First-principles data

Task: estimate the DFT-PBEsol result for a (100) slab of CaMnFeGe$_{2}$ [I$\bar{4}$m2, #119] (slab thickness = 3.9 Å).
Answer: surface energy γ 1.5 J/m²

Task: estimate the DFT-r2SCAN result for the (100) surface of Li2ZnSiS4 [I-4] (13.8 Å film).
Answer: surface energy γ 0.6 J/m²

Q: What does DFT (LDA) give for a (10$\bar{1}$1) slab of Ti$_{2}$N [P$\bar{3}$1m, #162] (slab thickness = 12.9 Å) (remark: doubtful: it includes the strain energy of another functional's geometry)?
A: The surface energy γ is 2.6 J/m².

Task: estimate the PET-OMAD-S (machine-learned potential) result for a (100) slab of Mg$_{2}$Zn$_{2}$Al [P4/mbm, #127] (slab thickness = 13.2 Å).
Answer: surface energy γ 1.0 J/m²

Q: What does PET-MAD-S 1.6 (machine-learned potential) give for a (110) slab of Heusler VRu$_{2}$Ga (slab thickness = 6.3 Å)?
A: The surface energy γ is 2.5 J/m².

Q: What does HSE12s give for a (100) slab of RhPd$_{3}$ [I4/mmm, #139] (slab thickness = 7.7 Å) (remark: doubtful: it includes the strain energy of another functional's geometry)?
A: The surface energy γ is 1.6 J/m².

Q: What does rMS-RPBEl give for a (101) slab of CaY$_{5}$Ru$_{4}$ [P4/mmm, #123] (slab thickness = 10.0 Å) (remark: doubtful: it includes the strain energy of another functional's geometry)?
A: The surface energy γ is 1.6 J/m².

Task: estimate the DFT (LDA) result for the (110) surface of HfZrO4 [I41/amd] (7.1 Å film) (remark: doubtful: it includes the strain energy of another functional's geometry).
Answer: surface energy γ 1.7 J/m²